First-principles data

r2SCAN predicts that Ru<sub>3</sub>Ga (space group I4/mmm) has a mean atomic volume of 13.7 A^3/atom.

r2SCAN gives a neutral Sc-on-Al antisite (ScAl) in ScAlO<sub>3</sub> (space group R32) (cell size N<sub>atoms</sub> = 40) a computed widest DOS gap near the Fermi level E<sub>F</sub> of 4.932 eV and a computed E<sub>LUMO</sub> − E<sub>HOMO</sub> of 4.932 eV.

WC predicts that As substituting for Si in SrCaSi (space group Pnma) (25% As) (remark: doubtful) has a net spin magnetisation per cell of 0.234 μB and a largest atomic spin magnetic moment of 0.011 μB.

rSCAN predicts that a sheet of VSe<sub>2</sub> has a D(E) averaged from about 0.4 eV below to about 0.4 eV above E<sub>F</sub> of 0.482 states/eV per atom, a spin polarisation in the vicinity of the Fermi level of 68.49 % and a largest atomic spin magnetic moment of 1.261 μB.

r2SCAN gives C at the P position (CP) in GaAlPSb (space group R3m) (site fraction 1/7) a D(E) averaged from about 0.4 eV below to about 0.4 eV above E<sub>F</sub> of 0.112 states/eV per atom.

PET-OMAD-S (machine-learned potential) gives GeSi<sub>2</sub>N<sub>4</sub> (space group R3m) a mean atomic volume of 8.8 A^3/atom.

r2SCAN predicts that a sheet of Hf<sub>3</sub>ZrSe<sub>8</sub> has a mean nearest-neighbour distance of 2.671 angstrom, an out-of-plane distance between the outermost atoms of 3.117 angstrom, a lattice parameter along the a axis of 3.780 angstrom, a b-axis length of 13.08 angstrom and an average distance from Se to its 3 nearest neighbors of 2.677 angstrom.

LDA gives the (100) face of KLaTiO<sub>4</sub> (space group P4/nmm) (9.5-Å-thick slab) an ionization potential (IP) of 4.76 eV.

PBEsol predicts that K<sub>3</sub>Pb (space group Pm-3m) has a mean atomic volume of 44.5 A^3/atom.

PBE0 predicts that Sr<sub>2</sub>LaFeO<sub>6</sub> (space group R-3) has a computed widest DOS gap near the Fermi level E<sub>F</sub> of 2.684 eV, a computed E<sub>LUMO</sub> − E<sub>HOMO</sub> of 2.684 eV and a largest atomic spin magnetic moment of 3.021 μB.

r2SCAN predicts that Mg4AsBr3Cl2 (space group P-62m) has a G<sub>VRH</sub> of 12.06 GPa, a Young's modulus (Voigt–Reuss–Hill average) of 32.39 GPa, a single-crystal elastic constant C11 of 47.92 GPa, a single-crystal elastic constant C12 of 38.14 GPa, a single-crystal elastic constant C13 of 14.36 GPa and a single-crystal elastic constant C33 of 80.32 GPa.

MACE-MPA-0 (machine-learned potential) gives Ti<sub>2</sub>CrMo<sub>3</sub>N<sub>6</sub> (space group P-31m) a polycrystalline shear wave velocity of 4.825 km/s and a Debye temperature derived from elastic moduli of 752.7 K.